Computed values

magnesium palladium phosphide MgPd$_{5}$P in No. 123 by RPBE -> lattice constant a 3.9736 Å, lattice constant c 7.0288 Å
polar orthorhombic (Pca21) HfO$_{2}$ with Ti on 6.25% of the cation sites, (111) growth plane, +3% biaxial strain, disorder represented by a single quasi-random Hf$_{30}$Ti$_{2}$O$_{64}$ supercell by DFT (LDA) (remark: not checked against measurements) -> lattice constant a 5.250 Å, lattice constant b 5.019 Å, lattice constant c 5.024 Å